Crystal & Symmetry & System & Functional & Remark & Result \\
\hline
Si$_{2}$CGe & P3m1 & - & r²SCAN & - & density of states within about 0.2 eV of the Fermi level 0.125 states/eV per atom \\
In2SbBi & P21/m & (010) surface, 7.2 Å film & DFT-LDA & doubtful & density of states within about 0.2 eV of the Fermi level 0.517 states/eV per atom \\
Ru2Rh & Cmcm & (001) surface, 8.5 Å film & optB88-vdW & - & density of states within about 0.2 eV of the Fermi level 1.231 states/eV per atom \\
titanium aluminum arsenide (Ti$_{2}$AlAs) & Imm2 & (100) face, 6.9 Å thin film & RPBE & - & density of states within about 0.2 eV of the Fermi level 0.973 states/eV per atom \\
scandium zirconium gallium germanide (ScZrGa$_{2}$Ge$_{2}$) & Amm2 & (010) face, 5.8 Å thin film & GGA-PBEsol & doubtful & density of states within about 0.2 eV of the Fermi level 0.547 states/eV per atom \\
AgAl$_{3}$ intermetallic & C2/m & - & GGA-PBEsol & - & density of states within about 0.2 eV of the Fermi level 0.321 states/eV per atom \\
ordered PdGe$_{0.5}$Si$_{0.5}$ & P2$_{1}$/m & (001) face, 12.6 Å thin film & DFT-LDA & - & density of states within about 0.2 eV of the Fermi level 0.430 states/eV per atom \\
CoPd intermetallic & P-6m2 & (11-20) face, 5.3 Å thin film & GGA-PBEsol & - & density of states within about 0.2 eV of the Fermi level 1.397 states/eV per atom; spin polarisation near the Fermi level -78.39 %; largest spin moment on one atom 2.024 μB \\
Ta$_{2}$CS & - & film, in (11-20) orientation,, ~8 Å thick, indexed on the ordered crystal's axes, outermost C replaced by Si & r²SCAN+SOC & - & density of states within about 0.2 eV of the Fermi level 0.490 states/eV per atom \\
vacancy-ordered double perovskite Cs2WCl6 & Fm-3m & (110) surface, 3.6 Å film & r²SCAN & - & density of states within about 0.2 eV of the Fermi level 1.741 states/eV per atom \\
TaWS4 & Pm & - & rev-vdW-DF2 & - & density of states within about 0.2 eV of the Fermi level 0.430 states/eV per atom \\
HfTi4N5 & Immm & - & GGA-PBE & - & density of states within about 0.2 eV of the Fermi level 0.399 states/eV per atom \\
hafnium tantalum niobium carbide (Hf$_{2}$TaNbC$_{4}$) & C2/m & (010) face, 4.8 Å thin film & AM05 & - & density of states within about 0.2 eV of the Fermi level 0.552 states/eV per atom \\
lutetium nickel borocarbide & I4/mmm & - & GGA-PBEsol & - & density of states within about 0.2 eV of the Fermi level 0.486 states/eV per atom \\
O1-cobalt(IV) oxide & P-3m1 & 2D sheet, 3-layer-thick film & vdW-DF-cx & - & density of states within about 0.2 eV of the Fermi level 0.926 states/eV per atom; spin polarisation near the Fermi level -38.75 %; largest spin moment on one atom 0.540 μB \\
rubidium potassium rhenium arsenide (RbKRe$_{4}$As$_{4}$) & C2/m & (010) face, 4.0 Å thin film & GGA-PBEsol & - & density of states within about 0.2 eV of the Fermi level 0.977 states/eV per atom \\